| compound | symmetry | system | theory | remark | result |
|---|---|---|---|---|---|
| Ni$_{3}$CoSi$_{8}$ | No. 221 | neutral Co-on-Si antisite defect, supercell size: 24 atoms | DFT (PBEsol) | - | mean outward shift of the defect site's first shell of neighbours 0.063 Å; largest shift of a host atom 0.079 Å |
| (001)-oriented rock-salt HfN surface | No. 225 | 9.1 Å thick film | DFT (PBEsol) | doubtful: it includes the strain energy of another functional's geometry | surface energy 1.82 J/m2 |